{"compound": "tetragonal Al2MgTe4", "space_group": "I-4, No. 82", "system": "(001)-oriented surface, half a layer of Al termination above 2 Te, from the bulk band edges", "method": "HSE06", "electron affinity χ [eV]": 4.04}
{"compound": "stannite copper cadmium germanium sulfide", "system": "(110)-oriented surface, half a layer of Cu termination above S, from the bulk band edges", "method": "HSE06", "electron affinity χ [eV]": 4.56}
{"compound": "γ-indium(III) selenide", "space_group": "P61, No. 169", "system": "(10-10)-oriented surface, Se termination above half a layer of Se, 2 In, half a layer of Se and Se, from the bulk band edges", "method": "r2SCAN+rVV10", "electron affinity χ [eV]": 4.23, "experiment": "In2Se3 (α): electron affinity 3.6 eV (nanostructure, 57 nm thick nanosheet)"}
{"compound": "tetragonal F2Fe2OSe2Sr2", "space_group": "I4/mmm, No. 139", "system": "(103)-oriented surface, half a layer of FeO termination above Se, from the bulk band edges", "method": "r2SCAN", "electron affinity χ [eV]": 3.46}